C2H4Sb4 (space group P2_1/c), -2% (010) biaxial strain by HSE06+D3(BJ) -> theoretical E_gap 0.00 eV
In4SnSe8 (space group R3m), uniaxially strained by -1.5% along [1-100] by DFT (r2SCAN) (remark: doubtful: the gap is so narrow that the bands may be crossed or inverted) -> theoretical E_gap 0.10 eV